## MoNb2TaC2 [P3m1, No. 156], Sn atom occupying a Ta lattice site (SnTa), 1/4 substitution
r²SCAN results
DOS near EF (about ±0.4 eV): 0.352 states/eV per atom

## SnPd6Ca2 [P-3, No. 147]
r²SCAN+D3(BJ)-ATM results
DOS near EF (about ±0.4 eV): 0.359 states/eV per atom

## Rh2MoTi3 [P4/mmm, No. 123], Zr atom occupying a Ti lattice site (ZrTi) (8-fold site), 1/12 substitution
r²SCAN results
DOS near EF (about ±0.4 eV): 0.696 states/eV per atom

## Zn4Au2Mg3 [C2/m, No. 12], Hg atom occupying a Zn lattice site (HgZn) (next to 2 Au, 6 Mg and 2 Zn), 1/16 substitution
r²SCAN+SOC results
DOS near EF (about ±0.4 eV): 0.300 states/eV per atom

## RhNi5Cr2 [I4/mmm, No. 139]
OFR2 results
DOS near EF (about ±0.4 eV): 1.221 states/eV per atom
spin polarisation near the Fermi level: 54.74 %
maximum local spin moment: 2.281 μB

## Sc6Mn3Al2GaC3 [C2/m]
r²SCAN results
DOS near EF (about ±0.4 eV): 0.365 states/eV per atom
alloy formation enthalpy from the P4/mmm parent compounds Sc2MnGaC and Sc2MnAlC: -0.761 meV atom⁻¹

## RuSr3O6 [R-3, No. 148], neutral vacancy on the Sr sublattice (VSr), 40-atom simulation cell
N12 results
DOS near EF (about ±0.4 eV): 0.449 states/eV per atom
spin polarisation near the Fermi level: 65.25 %
total spin moment ms of the cell: 5.999 μB
maximum local spin moment: 1.043 μB

## Ga2AgAu5 [I4/mcm, No. 140], Pd atom occupying an Ag lattice site (PdAg), 1/4 substitution
r²SCAN results
DOS near EF (about ±0.4 eV): 0.253 states/eV per atom